Simulation summary

Compound & Symmetry & System & experimental value & Method & Calculated direct gap E_g,dir [eV] \\
\hline
B2MgO6Ti & R-3 & - & - & r²SCAN & 3.423 \\
InGaZnO4 & R3m & -0.5% uniaxial strain along [0001] & unstrained InGaZnO4 (R-3m): band gap 3.5 eV (single crystal) & DFT-LDA & 1.111 \\